Relaxed structures from a DFT study of the reaction O-GaEt2* + O3 → O-GaEt(CH2CH2-OOOH)* (oxidant's insertion; following O-H* + GaEt3 → O-GaEt2* + C2H6; the grafted Ga is bonded to one O and one OH of the surface) on hydroxylated β-Ga2O3(010), with 5.8 terminal OH and 5.8 bridging OH per nm²

They can include metastable forms and reference structures, such as a clean host or a free molecule. Learned potentials proposed many of the starting structures, and made any amorphous part.

A slab (C4Ga49H41O91), relaxed in r2SCAN+rVV10 with the first 64 atoms held:
185
Lattice="11.595 0 0 -2.9132 11.8541 0 0 0 30" pbc="T T F"
H 0.086 2.013 6
H 5.876 2.017 6.003
H 3.481 5.823 6.08
H 9.279 5.826 6.08
H 0.776 6.104 6.14
H 6.575 6.106 6.142
H 3.143 9.469 6.338
H 8.938 9.467 6.337
O 2.661 6.245 6.366
O 8.458 6.245 6.366
O -0.102 5.953 6.536
O 5.697 5.956 6.538
O 8.56 10.249 6.75
O 2.764 10.25 6.752
O -0.211 1.915 6.909
O 5.583 1.913 6.912
H -0.789 7.461 7.334
H 5.008 7.463 7.335
H 4.661 0.448 7.402
H 10.461 0.448 7.402
H -1.98 11.414 7.382
H 3.818 11.414 7.382
H 4.384 3.201 7.571
H 10.173 3.206 7.567
Ga 0.117 4.928 8.009
Ga 5.914 4.929 8.009
Ga 2.827 6.977 7.999
Ga 8.624 6.977 8
O 1.466 0.061 8.066
O 7.262 0.062 8.067
O -1.32 7.886 8.054
O 4.476 7.888 8.054
O 1.3 11.826 8.138
O 7.098 11.827 8.137
O 1.547 3.789 8.156
O 7.344 3.789 8.156
O 4.306 3.982 8.152
O 10.102 3.982 8.155
O 1.374 8.075 8.206
O 7.172 8.075 8.206
Ga 1.709 9.922 8.244
Ga 7.506 9.922 8.244
Ga 1.116 1.959 8.26
Ga 6.912 1.959 8.261
Ga 2.921 4.041 9.534
Ga 8.717 4.042 9.535
Ga 4.236 1.048 9.644
Ga 10.034 1.049 9.644
O 2.686 2.036 9.598
O 8.483 2.036 9.598
O 0.06 5.902 9.586
O 5.857 5.903 9.587
O 2.857 5.961 9.554
O 8.654 5.961 9.554
Ga -0.03 7.827 9.558
Ga 5.768 7.827 9.558
O 0.17 9.834 9.603
O 5.967 9.835 9.604
Ga -1.381 10.825 9.586
Ga 4.416 10.825 9.586
O 2.834 9.941 9.747
O 8.632 9.941 9.747
O 0.026 1.931 9.768
O 5.823 1.93 9.769
O -1.296 7.873 11.047
O 4.514 7.886 11.04
O 1.542 3.849 11.128
O 7.334 3.856 11.131
O 4.142 3.976 11.066
O 9.944 3.99 11.052
Ga -0.029 4.84 11.073
Ga 5.749 4.841 11.077
Ga 2.906 7.011 11.059
Ga 8.694 6.989 11.089
O 1.329 8.011 11.134
O 7.131 8.008 11.141
O 4.277 0.042 11.184
O 10.072 0.048 11.185
Ga 1.332 1.878 11.214
Ga 7.123 1.873 11.221
Ga 1.549 9.989 11.21
Ga 7.352 9.991 11.208
O -1.401 11.817 11.152
O 4.397 11.817 11.156
O 2.775 2.048 12.644
Ga 2.982 4.047 12.609
Ga 8.763 4.054 12.552
O 0.036 5.892 12.587
O 5.831 5.891 12.589
O 2.821 5.97 12.568
O 8.607 5.969 12.625
Ga -0.125 7.807 12.558
Ga 5.695 7.812 12.564
O 0.093 9.787 12.647
O 5.908 9.808 12.642
Ga 4.352 1.063 12.724
Ga 10.142 1.076 12.717
O 0.167 1.923 12.738
O 5.959 1.935 12.739
O 8.563 2.071 12.656
O 2.721 9.938 12.735
O 8.518 9.93 12.737
Ga -1.469 10.809 12.699
Ga 4.333 10.81 12.707
O 10.042 4.013 14.017
O 4.413 7.894 14.001
O 1.622 3.898 14.127
O 4.21 4.021 14.095
Ga 0.062 4.84 14.093
Ga 5.8 4.886 14.122
Ga 2.849 6.973 14.092
O -1.38 7.801 14.072
O 1.288 7.964 14.138
O 4.283 0.024 14.239
O 10.079 0.045 14.241
Ga 1.445 1.895 14.221
O 7.378 3.908 14.182
Ga 8.608 6.937 14.203
O 7.065 7.95 14.175
Ga 1.476 9.97 14.224
Ga 7.247 9.963 14.211
Ga 7.184 1.897 14.262
O -1.418 11.814 14.252
O 4.368 11.836 14.252
Ga 8.904 4.009 15.48
Ga -0.163 7.822 15.477
Ga 5.499 7.873 15.541
O 0.036 2.05 15.614
O 2.778 2.111 15.611
O 8.596 2.162 15.624
O 0.067 5.909 15.62
O 2.876 5.982 15.634
O 5.879 5.974 15.629
O 0.074 9.677 15.587
O 5.858 9.725 15.575
O 5.836 1.953 15.674
Ga 3.084 4.01 15.699
O 8.555 9.901 15.713
Ga 4.221 1.023 15.806
Ga 10.048 1.058 15.785
O 8.677 5.91 15.751
O 2.757 9.926 15.761
Ga -1.374 10.785 15.784
Ga 4.415 10.827 15.804
H 5.672 2.789 16.175
H 0.634 5.481 16.311
H 5.399 5.451 16.328
H 3.372 6.51 16.331
H 8.034 10.336 16.427
H 0.476 2.247 16.453
H 2.215 10.384 16.458
O 4.64 4.031 16.831
H 7.724 8.102 16.776
O 4.355 7.624 16.997
O 9.839 4.251 17.147
O 1.717 4.363 17.09
O -1.014 7.597 17.187
H 3.839 8.408 17.212
O 10.296 0.084 17.291
O 1.517 11.814 17.257
O 4.631 11.553 17.44
Ga 9.329 6.149 17.496
O -1.261 11.419 17.468
H 6.758 0.184 17.718
H 4.352 3.918 17.744
C 7.304 7.816 17.733
H -1.152 8.396 17.71
H 0.649 11.681 17.676
H 6.499 11.767 17.666
H 9.78 3.592 17.845
H 6.707 6.916 17.792
H -2.096 11.802 17.77
O 1.359 3.237 17.958
O 2.36 2.755 18.573
H 6.312 9.469 18.617
C 7.195 8.839 18.796
H 8.055 9.514 18.815
H 7.893 4.151 19.408
C 9.074 5.991 19.442
H 6.932 5.609 19.6
H 10.014 5.533 19.773
H 7.068 8.392 19.783
C 7.881 5.142 19.869
H 9.033 6.985 19.886
H 7.871 4.992 20.951

A slab (C4Ga49H41O91), relaxed in r2SCAN+rVV10 with the first 64 atoms held:
185
Lattice="11.595 0 0 -2.9132 11.8541 0 0 0 30" pbc="T T F"
H 0.086 2.013 6
H 5.876 2.017 6.003
H 3.481 5.823 6.08
H 9.279 5.826 6.08
H 0.776 6.104 6.14
H 6.575 6.106 6.142
H 3.143 9.469 6.338
H 8.938 9.467 6.337
O 2.661 6.245 6.366
O 8.458 6.245 6.366
O -0.102 5.953 6.536
O 5.697 5.956 6.538
O 8.56 10.249 6.75
O 2.764 10.25 6.752
O -0.211 1.915 6.909
O 5.583 1.913 6.912
H -0.789 7.461 7.334
H 5.008 7.463 7.335
H 4.661 0.448 7.402
H 10.461 0.448 7.402
H -1.98 11.414 7.382
H 3.818 11.414 7.382
H 4.384 3.201 7.571
H 10.173 3.206 7.567
Ga 0.117 4.928 8.009
Ga 5.914 4.929 8.009
Ga 2.827 6.977 7.999
Ga 8.624 6.977 8
O 1.466 0.061 8.066
O 7.262 0.062 8.067
O -1.32 7.886 8.054
O 4.476 7.888 8.054
O 1.3 11.826 8.138
O 7.098 11.827 8.137
O 1.547 3.789 8.156
O 7.344 3.789 8.156
O 4.306 3.982 8.152
O 10.102 3.982 8.155
O 1.374 8.075 8.206
O 7.172 8.075 8.206
Ga 1.709 9.922 8.244
Ga 7.506 9.922 8.244
Ga 1.116 1.959 8.26
Ga 6.912 1.959 8.261
Ga 2.921 4.041 9.534
Ga 8.717 4.042 9.535
Ga 4.236 1.048 9.644
Ga 10.034 1.049 9.644
O 2.686 2.036 9.598
O 8.483 2.036 9.598
O 0.06 5.902 9.586
O 5.857 5.903 9.587
O 2.857 5.961 9.554
O 8.654 5.961 9.554
Ga -0.03 7.827 9.558
Ga 5.768 7.827 9.558
O 0.17 9.834 9.603
O 5.967 9.835 9.604
Ga -1.381 10.825 9.586
Ga 4.416 10.825 9.586
O 2.834 9.941 9.747
O 8.632 9.941 9.747
O 0.026 1.931 9.768
O 5.823 1.93 9.769
O 4.149 3.975 11.046
O -1.292 7.873 11.045
O 4.505 7.888 11.037
O 1.538 3.848 11.13
O 7.343 3.851 11.136
O 9.943 3.988 11.067
Ga -0.038 4.847 11.078
Ga 5.764 4.832 11.066
Ga 2.903 7.006 11.067
Ga 8.694 6.991 11.086
O 1.331 8.012 11.143
O 7.128 8.009 11.135
O 4.272 0.045 11.186
O 10.078 0.045 11.183
Ga 1.327 1.872 11.213
Ga 7.13 1.876 11.22
Ga 1.552 9.991 11.216
Ga 7.347 9.988 11.204
O -1.405 11.817 11.152
O 4.399 11.817 11.154
O 2.777 2.05 12.649
Ga 2.976 4.045 12.556
Ga 8.788 4.05 12.603
O 0.035 5.891 12.596
O 5.836 5.9 12.564
O 2.811 5.96 12.58
O 8.617 5.972 12.62
Ga -0.125 7.813 12.565
Ga 5.679 7.815 12.56
O 5.893 9.806 12.64
Ga 4.36 1.059 12.729
Ga 10.147 1.062 12.721
O 0.163 1.936 12.744
O 5.975 1.91 12.744
O 8.577 2.057 12.652
O 0.101 9.798 12.652
O 8.51 9.93 12.731
Ga -1.473 10.798 12.694
Ga 4.325 10.817 12.708
O 2.71 9.955 12.752
O 4.28 3.991 13.995
O -1.4 7.883 14.035
O 4.373 7.863 13.997
O 1.629 3.9 14.147
O 7.402 3.891 14.149
O 10.027 4.002 14.098
Ga 0.036 4.84 14.106
Ga 5.862 4.888 14.082
Ga 2.804 6.946 14.125
O 10.097 0.028 14.241
Ga 1.434 1.894 14.215
Ga 8.611 6.973 14.174
O 1.271 7.97 14.166
O 7.039 7.954 14.151
Ga 1.463 9.971 14.246
Ga 7.235 9.952 14.206
O -1.409 11.816 14.237
O 4.278 0.04 14.262
Ga 7.237 1.892 14.253
O 4.379 11.83 14.259
Ga 3.195 3.995 15.511
Ga -0.249 7.83 15.499
Ga 5.47 7.864 15.52
O 8.652 2.143 15.607
O 2.781 2.155 15.628
Ga 8.822 4.033 15.621
O 0.167 5.966 15.578
O 5.872 5.975 15.584
O 0.055 9.684 15.629
O 5.841 9.706 15.579
O 5.873 1.949 15.675
O 0.121 1.989 15.714
O 2.855 5.88 15.656
O 8.74 5.98 15.695
O 8.544 9.878 15.719
Ga 10.084 1.048 15.788
Ga 4.239 1.056 15.816
O 2.749 9.946 15.786
Ga -1.4 10.785 15.774
Ga 4.417 10.835 15.817
H 5.829 2.757 16.224
H 5.509 5.441 16.332
H -0.249 5.464 16.322
H 3.394 6.401 16.332
H 8.007 10.317 16.42
H 0.687 1.701 16.452
H 2.207 10.396 16.484
O 4.522 4.035 16.838
H 7.596 7.997 16.769
O 10.249 4.486 17.031
O 4.308 7.584 16.959
H 3.759 8.355 17.143
O 7.569 4.36 17.151
O -1.146 7.559 17.169
O 4.381 0.001 17.277
O 10.292 0.026 17.277
O -1.387 11.703 17.341
Ga 9.088 6.089 17.545
O 4.662 11.551 17.452
H 6.482 11.738 17.643
H 6.876 0.307 17.71
H 10.422 3.847 17.729
H -2.286 11.738 17.705
H 0.593 11.736 17.678
H 4.312 3.938 17.77
C 7.292 7.719 17.773
H -1.104 8.284 17.8
H 6.604 6.891 17.892
O 7.628 3.243 18.154
H 6.443 9.417 18.709
H 8.197 9.431 18.71
C 7.33 8.774 18.811
O 6.76 3.389 19.049
C 9.074 5.931 19.523
H 9.342 4.885 19.702
H 7.308 8.361 19.821
H 8.053 6.053 19.885
H -0.527 6.737 19.871
H -1.817 7.92 20.077
C -1.551 6.87 20.226
H -1.546 6.698 21.306

A slab (C4Ga49H41O91, net moment 2 μB), relaxed in r2SCAN+rVV10 with the first 64 atoms held:
185
Lattice="11.595 0 0 -2.9132 11.8541 0 0 0 30" pbc="T T F"
H 0.086 2.013 6
H 5.876 2.017 6.003
H 3.481 5.823 6.08
H 9.279 5.826 6.08
H 0.776 6.104 6.14
H 6.575 6.106 6.142
H 3.143 9.469 6.338
H 8.938 9.467 6.337
O 2.661 6.245 6.366
O 8.458 6.245 6.366
O -0.102 5.953 6.536
O 5.697 5.956 6.538
O 8.56 10.249 6.75
O 2.764 10.25 6.752
O -0.211 1.915 6.909
O 5.583 1.913 6.912
H -0.789 7.461 7.334
H 5.008 7.463 7.335
H 4.661 0.448 7.402
H 10.461 0.448 7.402
H -1.98 11.414 7.382
H 3.818 11.414 7.382
H 4.384 3.201 7.571
H 10.173 3.206 7.567
Ga 0.117 4.928 8.009
Ga 5.914 4.929 8.009
Ga 2.827 6.977 7.999
Ga 8.624 6.977 8
O 1.466 0.061 8.066
O 7.262 0.062 8.067
O -1.32 7.886 8.054
O 4.476 7.888 8.054
O 1.3 11.826 8.138
O 7.098 11.827 8.137
O 1.547 3.789 8.156
O 7.344 3.789 8.156
O 4.306 3.982 8.152
O 10.102 3.982 8.155
O 1.374 8.075 8.206
O 7.172 8.075 8.206
Ga 1.709 9.922 8.244
Ga 7.506 9.922 8.244
Ga 1.116 1.959 8.26
Ga 6.912 1.959 8.261
Ga 2.921 4.041 9.534
Ga 8.717 4.042 9.535
Ga 4.236 1.048 9.644
Ga 10.034 1.049 9.644
O 2.686 2.036 9.598
O 8.483 2.036 9.598
O 0.06 5.902 9.586
O 5.857 5.903 9.587
O 2.857 5.961 9.554
O 8.654 5.961 9.554
Ga -0.03 7.827 9.558
Ga 5.768 7.827 9.558
O 0.17 9.834 9.603
O 5.967 9.835 9.604
Ga -1.381 10.825 9.586
Ga 4.416 10.825 9.586
O 2.834 9.941 9.747
O 8.632 9.941 9.747
O 0.026 1.931 9.768
O 5.823 1.93 9.769
O 4.148 3.977 11.049
O -1.293 7.874 11.043
O 4.51 7.885 11.038
O 1.538 3.85 11.129
O 7.343 3.852 11.135
O 9.943 3.989 11.07
Ga -0.037 4.848 11.079
Ga 5.762 4.837 11.076
Ga 2.904 7.01 11.063
Ga 8.695 6.989 11.087
O 1.329 8.012 11.141
O 7.13 8.006 11.136
O 4.271 0.044 11.182
O 10.078 0.045 11.183
Ga 1.326 1.876 11.214
Ga 7.131 1.878 11.215
Ga 1.549 9.99 11.212
Ga 7.348 9.986 11.206
O -1.406 11.819 11.152
O 4.4 11.818 11.152
O 2.774 2.054 12.646
Ga 2.976 4.051 12.565
Ga 8.785 4.055 12.604
O 0.031 5.89 12.599
O 5.836 5.89 12.585
O 2.806 5.965 12.572
O 8.622 5.974 12.622
Ga -0.129 7.813 12.563
Ga 5.685 7.805 12.564
O 0.096 9.8 12.649
O 5.9 9.802 12.636
Ga 4.357 1.068 12.715
Ga 10.151 1.061 12.721
O 0.162 1.94 12.745
O 5.973 1.917 12.739
O 8.578 2.058 12.655
O 8.511 9.934 12.736
O 2.71 9.954 12.744
Ga -1.475 10.806 12.697
Ga 4.33 10.808 12.701
O 4.265 3.992 14.005
O -1.405 7.877 14.039
O 4.375 7.878 13.988
O 7.408 3.897 14.149
O 10.022 4.007 14.108
Ga 0.037 4.839 14.108
Ga 5.851 4.876 14.115
Ga 2.808 6.962 14.109
O 4.273 0.044 14.243
O 10.099 0.034 14.247
Ga 1.439 1.906 14.219
Ga 7.242 1.89 14.231
O 1.625 3.9 14.15
Ga 8.608 6.965 14.182
O 7.039 7.945 14.157
O 1.265 7.977 14.155
Ga 7.235 9.95 14.209
Ga 1.46 9.977 14.233
O -1.41 11.827 14.24
O 4.393 11.825 14.247
Ga 3.196 4.012 15.546
Ga -0.235 7.841 15.487
Ga 5.457 7.856 15.526
O 5.852 1.983 15.621
O 8.633 2.145 15.626
O 2.795 2.163 15.634
Ga 8.815 4.039 15.62
O 2.821 5.905 15.626
O 0.14 5.968 15.58
O 5.829 5.958 15.62
O 0.058 9.696 15.619
O 5.845 9.703 15.57
O 0.115 2.008 15.712
O 8.696 5.973 15.718
O 8.549 9.88 15.721
Ga 4.24 1.05 15.793
Ga 10.081 1.057 15.79
O 2.746 9.959 15.771
Ga -1.4 10.794 15.775
Ga 4.421 10.83 15.806
H 5.356 5.448 16.341
H -0.259 5.471 16.332
H 3.327 6.408 16.331
H 8.013 10.322 16.421
H 0.677 1.753 16.464
H 6.215 2.262 16.486
H 2.21 10.408 16.473
H 7.575 8.003 16.758
O 4.267 4.323 17.02
O 4.285 7.624 16.955
O 10.195 4.498 17.063
H 3.749 8.406 17.126
O 7.503 4.272 17.185
O -1.131 7.59 17.161
O 4.417 0.03 17.275
O 10.306 0.038 17.279
O 4.693 11.518 17.448
O -1.362 11.681 17.356
H 4.701 3.59 17.467
Ga 9.11 6.154 17.546
H 6.498 11.728 17.64
H -2.262 11.749 17.714
H 0.634 11.77 17.691
H 6.912 0.239 17.788
H 10.364 3.868 17.77
C 7.259 7.719 17.757
H -1.137 8.347 17.756
H 6.594 6.869 17.863
O 6.638 2.461 18.207
O 7.666 3.231 18.152
H 6.378 9.426 18.641
H 8.131 9.429 18.725
C 7.254 8.778 18.79
C 9.171 6.157 19.531
H 10.099 5.617 19.751
H 9.345 7.2 19.807
H 7.183 8.373 19.8
H 7.047 6.022 20.013
H 7.908 4.502 20.157
C 7.999 5.576 20.305
H 8.124 5.749 21.378

A slab (C4Ga49H41O91), relaxed in r2SCAN+rVV10 with the first 64 atoms held:
185
Lattice="11.595 0 0 -2.9132 11.8541 0 0 0 30" pbc="T T F"
H 0.086 2.013 6
H 5.876 2.017 6.003
H 3.481 5.823 6.08
H 9.279 5.826 6.08
H 0.776 6.104 6.14
H 6.575 6.106 6.142
H 3.143 9.469 6.338
H 8.938 9.467 6.337
O 2.661 6.245 6.366
O 8.458 6.245 6.366
O -0.102 5.953 6.536
O 5.697 5.956 6.538
O 8.56 10.249 6.75
O 2.764 10.25 6.752
O -0.211 1.915 6.909
O 5.583 1.913 6.912
H -0.789 7.461 7.334
H 5.008 7.463 7.335
H 4.661 0.448 7.402
H 10.461 0.448 7.402
H -1.98 11.414 7.382
H 3.818 11.414 7.382
H 4.384 3.201 7.571
H 10.173 3.206 7.567
Ga 0.117 4.928 8.009
Ga 5.914 4.929 8.009
Ga 2.827 6.977 7.999
Ga 8.624 6.977 8
O 1.466 0.061 8.066
O 7.262 0.062 8.067
O -1.32 7.886 8.054
O 4.476 7.888 8.054
O 1.3 11.826 8.138
O 7.098 11.827 8.137
O 1.547 3.789 8.156
O 7.344 3.789 8.156
O 4.306 3.982 8.152
O 10.102 3.982 8.155
O 1.374 8.075 8.206
O 7.172 8.075 8.206
Ga 1.709 9.922 8.244
Ga 7.506 9.922 8.244
Ga 1.116 1.959 8.26
Ga 6.912 1.959 8.261
Ga 2.921 4.041 9.534
Ga 8.717 4.042 9.535
Ga 4.236 1.048 9.644
Ga 10.034 1.049 9.644
O 2.686 2.036 9.598
O 8.483 2.036 9.598
O 0.06 5.902 9.586
O 5.857 5.903 9.587
O 2.857 5.961 9.554
O 8.654 5.961 9.554
Ga -0.03 7.827 9.558
Ga 5.768 7.827 9.558
O 0.17 9.834 9.603
O 5.967 9.835 9.604
Ga -1.381 10.825 9.586
Ga 4.416 10.825 9.586
O 2.834 9.941 9.747
O 8.632 9.941 9.747
O 0.026 1.931 9.768
O 5.823 1.93 9.769
O 4.156 3.97 11.04
O 9.949 3.991 11.049
O 4.51 7.883 11.038
O 1.543 3.848 11.122
O 7.342 3.855 11.131
Ga -0.029 4.848 11.073
Ga 5.76 4.839 11.068
Ga 2.898 7.013 11.066
Ga 8.701 6.989 11.096
O -1.286 7.867 11.073
O 1.328 8.012 11.144
O 7.133 8.008 11.141
O 4.27 0.038 11.181
O 10.076 0.043 11.183
Ga 1.331 1.87 11.209
Ga 7.127 1.868 11.217
Ga 1.547 9.979 11.215
Ga 7.351 9.986 11.209
O -1.409 11.815 11.152
O 4.402 11.813 11.157
Ga 2.987 4.042 12.548
O 2.777 2.051 12.637
O 8.57 2.066 12.65
Ga 8.777 4.056 12.552
O 0.052 5.891 12.586
O 5.856 5.903 12.568
O 2.826 5.955 12.573
O 8.633 5.978 12.643
Ga -0.141 7.81 12.631
Ga 5.686 7.816 12.56
O 5.893 9.804 12.648
Ga 4.353 1.056 12.721
Ga 10.143 1.07 12.714
O 0.159 1.939 12.731
O 5.967 1.913 12.732
O 0.087 9.791 12.654
O 8.508 9.924 12.746
O 2.704 9.955 12.749
Ga -1.478 10.802 12.698
Ga 4.319 10.815 12.714
O 4.302 3.988 13.986
O 10.08 3.971 14.005
O 4.383 7.851 13.989
O 1.645 3.888 14.124
O 7.404 3.888 14.149
Ga 0.077 4.85 14.084
Ga 5.869 4.91 14.095
Ga 2.804 6.952 14.115
O 10.068 0.049 14.241
Ga 1.42 1.89 14.21
Ga 7.203 1.897 14.247
Ga 8.638 6.974 14.218
O -1.341 7.807 14.17
O 7.053 7.947 14.187
O 1.268 7.955 14.158
Ga 1.433 9.967 14.235
Ga 7.225 9.959 14.218
O -1.431 11.828 14.229
O 4.268 0.04 14.25
O 4.377 11.844 14.26
Ga 3.195 3.978 15.484
Ga 8.942 4.018 15.466
Ga 5.448 7.869 15.526
O 2.778 2.151 15.613
O 8.612 2.188 15.644
O 2.843 5.848 15.619
O 0.088 5.874 15.608
O 5.85 5.956 15.63
O 0.028 9.731 15.589
O 5.818 9.713 15.571
O 0.097 2.004 15.715
O 5.835 1.956 15.656
O 8.557 5.864 15.712
Ga -0.099 7.824 15.689
O 2.751 9.936 15.728
O 8.506 9.933 15.737
Ga 4.214 1.024 15.815
Ga 10.059 1.067 15.785
Ga -1.422 10.797 15.778
Ga 4.394 10.837 15.818
H 5.76 2.746 16.223
H 5.344 5.465 16.321
H 3.321 6.381 16.329
H 0.66 1.631 16.428
H -0.256 5.372 16.368
H 7.965 10.374 16.433
H 2.213 10.289 16.471
H 7.544 8.148 16.806
O 4.498 4.029 16.863
O 4.299 7.545 16.954
O 10 4.38 17.058
O 1.303 7.72 17.126
H 3.651 8.24 17.116
O -1.415 7.592 17.155
O 1.478 0.012 17.254
O 4.424 0.031 17.306
O 10.196 0.064 17.29
Ga 8.999 6.2 17.504
O 4.57 11.575 17.45
H 6.378 11.793 17.64
H 10.12 3.688 17.715
H 0.656 11.698 17.722
H -2.266 11.751 17.737
H 6.655 0.114 17.75
H 4.174 3.956 17.764
C 7.272 7.906 17.83
H -0.959 8.054 17.902
H 6.445 7.228 18.001
O 1.34 8.771 18.057
H 7.584 3.621 18.329
H 6.381 4.889 18.539
O 0.2 9.058 18.616
H 8.56 9.396 18.682
H 6.836 9.716 18.84
C 7.593 8.92 18.86
C 7.265 4.433 18.991
C 8.37 5.461 19.223
H 9.249 5 19.684
H 6.95 3.97 19.93
H 8.034 6.255 19.888
H 7.583 8.504 19.869

A slab (C4Ga49H41O91), relaxed in r2SCAN+rVV10 with the first 64 atoms held:
185
Lattice="11.595 0 0 -2.9132 11.8541 0 0 0 30" pbc="T T F"
H 0.086 2.013 6
H 5.876 2.017 6.003
H 3.481 5.823 6.08
H 9.279 5.826 6.08
H 0.776 6.104 6.14
H 6.575 6.106 6.142
H 3.143 9.469 6.338
H 8.938 9.467 6.337
O 2.661 6.245 6.366
O 8.458 6.245 6.366
O -0.102 5.953 6.536
O 5.697 5.956 6.538
O 8.56 10.249 6.75
O 2.764 10.25 6.752
O -0.211 1.915 6.909
O 5.583 1.913 6.912
H -0.789 7.461 7.334
H 5.008 7.463 7.335
H 4.661 0.448 7.402
H 10.461 0.448 7.402
H -1.98 11.414 7.382
H 3.818 11.414 7.382
H 4.384 3.201 7.571
H 10.173 3.206 7.567
Ga 0.117 4.928 8.009
Ga 5.914 4.929 8.009
Ga 2.827 6.977 7.999
Ga 8.624 6.977 8
O 1.466 0.061 8.066
O 7.262 0.062 8.067
O -1.32 7.886 8.054
O 4.476 7.888 8.054
O 1.3 11.826 8.138
O 7.098 11.827 8.137
O 1.547 3.789 8.156
O 7.344 3.789 8.156
O 4.306 3.982 8.152
O 10.102 3.982 8.155
O 1.374 8.075 8.206
O 7.172 8.075 8.206
Ga 1.709 9.922 8.244
Ga 7.506 9.922 8.244
Ga 1.116 1.959 8.26
Ga 6.912 1.959 8.261
Ga 2.921 4.041 9.534
Ga 8.717 4.042 9.535
Ga 4.236 1.048 9.644
Ga 10.034 1.049 9.644
O 2.686 2.036 9.598
O 8.483 2.036 9.598
O 0.06 5.902 9.586
O 5.857 5.903 9.587
O 2.857 5.961 9.554
O 8.654 5.961 9.554
Ga -0.03 7.827 9.558
Ga 5.768 7.827 9.558
O 0.17 9.834 9.603
O 5.967 9.835 9.604
Ga -1.381 10.825 9.586
Ga 4.416 10.825 9.586
O 2.834 9.941 9.747
O 8.632 9.941 9.747
O 0.026 1.931 9.768
O 5.823 1.93 9.769
O 4.152 3.974 11.045
O 9.947 3.985 11.047
O -1.298 7.88 11.046
O 4.503 7.879 11.039
O 1.542 3.846 11.134
O 7.341 3.85 11.129
Ga -0.035 4.839 11.067
Ga 5.762 4.836 11.067
Ga 2.895 7.003 11.071
Ga 8.693 6.993 11.09
O 1.329 8.017 11.143
O 7.126 8.009 11.138
O 4.275 0.043 11.188
O 10.073 0.044 11.183
Ga 1.332 1.869 11.217
Ga 7.13 1.869 11.218
Ga 1.554 9.988 11.214
Ga 7.346 9.988 11.206
O -1.397 11.814 11.154
O 4.398 11.812 11.158
Ga 2.99 4.037 12.56
Ga 8.778 4.051 12.562
O 0.053 5.912 12.562
O 5.846 5.897 12.569
O 2.81 5.953 12.585
O 8.619 5.969 12.621
Ga -0.143 7.822 12.574
Ga 5.676 7.809 12.561
O 5.89 9.792 12.645
Ga 4.361 1.06 12.73
Ga 10.152 1.064 12.723
O 0.178 1.914 12.739
O 5.973 1.923 12.741
O 2.783 2.055 12.657
O 8.578 2.062 12.65
O 0.088 9.794 12.663
O 8.507 9.933 12.736
Ga -1.481 10.809 12.702
Ga 4.326 10.816 12.716
O 2.71 9.946 12.751
O 4.294 4.009 14.004
O 10.095 4.013 13.986
O 4.384 7.833 14.008
Ga 0.09 4.888 14.07
Ga 5.885 4.893 14.093
Ga 2.801 6.945 14.13
O -1.421 7.837 14.066
O 10.054 0.023 14.234
O 1.639 3.899 14.163
O 7.437 3.911 14.152
Ga 8.598 6.909 14.219
O 7.048 7.927 14.181
O 1.255 7.952 14.167
Ga 7.235 9.944 14.211
Ga 1.453 9.96 14.238
O 4.275 0.033 14.259
Ga 1.417 1.889 14.253
Ga 7.227 1.913 14.25
O -1.415 11.819 14.255
O 4.362 11.841 14.262
Ga 3.205 3.994 15.514
Ga 9.037 4.03 15.521
Ga -0.261 7.826 15.528
Ga 5.489 7.841 15.525
O 0.058 1.916 15.649
O 5.843 1.984 15.642
O 2.791 2.16 15.633
O 8.606 2.189 15.621
O 5.902 5.942 15.632
O 0.126 5.953 15.586
O 0.056 9.683 15.62
O 5.821 9.694 15.557
O 2.848 5.879 15.666
O 8.534 9.912 15.71
Ga 4.234 1.045 15.809
Ga 10.015 1.027 15.792
O 8.69 5.885 15.769
O 2.744 9.903 15.753
Ga -1.401 10.777 15.777
Ga 4.396 10.815 15.806
H -0.069 2.742 16.172
H 5.803 2.748 16.244
H -0.318 5.419 16.293
H 5.419 5.45 16.34
H 3.379 6.408 16.344
H 8 10.357 16.414
H 2.212 10.323 16.47
O 10.498 3.978 16.756
O 4.514 4.046 16.882
O 4.364 7.518 16.976
O -1.155 7.61 17.184
O 4.477 0.027 17.284
H 3.924 8.297 17.328
H 6.975 8.603 17.253
O 7.321 11.837 17.255
O -1.289 11.539 17.433
O 4.585 11.547 17.436
H 0.823 0.188 17.635
Ga 8.765 6.657 17.558
H 6.685 0.117 17.736
H 10.244 4.024 17.683
H 6.445 11.695 17.659
H 0.714 11.763 17.733
H 7.97 3.471 17.818
H 4.2 4.038 17.79
H -0.929 8.263 17.881
C 7.432 8.045 18.071
H 8.595 9.842 18.34
H 6.739 4.574 18.417
H 6.626 7.539 18.607
H -0.93 10.364 18.575
C 7.711 4.132 18.655
C 8.76 5.217 18.925
C 8.113 9.077 18.95
O -0.559 9.566 19.051
H 9.735 4.786 19.18
H 7.565 3.472 19.515
O 9.154 8.398 19.695
H 7.444 9.571 19.66
H 8.475 5.766 19.829
O -1.486 9.361 20.137
